DFT results

When Ca5Ir3S12 (P-62m) (+1.6% uniaxial strain along [1-100]) is calculated with optB88-vdW, the DOS near EF (about ±0.4 eV) is 0.682 states/eV per atom. When PdCoNi2Si8 (R-3m) (at 6 GPa) is calculated with rSCAN, the DOS near EF (about ±0.4 eV) is 0.204 states/eV per atom. When Y3Ni4Sn4 (Immm) is calculated with r2SCAN+rVV10, the DOS near EF (about ±0.4 eV) is 0.619 states/eV per atom. We ran PBEsol on Ti5Cu7 (P-3m1) and found that its DOS near EF (about ±0.4 eV) is 1.089 states/eV per atom and its spin polarisation of the electronic states near the Fermi level is 6.54 %. When PtTiNb2S8 (P3m1) (at 3 GPa) is calculated with r2SCAN+D3(BJ), the DOS near EF (about ±0.4 eV) is 0.356 states/eV per atom. We ran PBEsol on Pd2CoNiSb8 (P-1) (-0.75% biaxial strain in the (001) plane) and found that its DOS near EF (about ±0.4 eV) is 0.451 states/eV per atom, its E_strain is 1.506 meV/atom and its mean in-plane normal stress in the tension-positive convention is -1.593 GPa. When CaMg5AlGa (C2/c) is calculated with OFR2, the DOS near EF (about ±0.4 eV) is 0.380 states/eV per atom. We ran r2SCAN on Nb4MnRu (Pmmn) and found that its DOS near EF (about ±0.4 eV) is 0.626 states/eV per atom.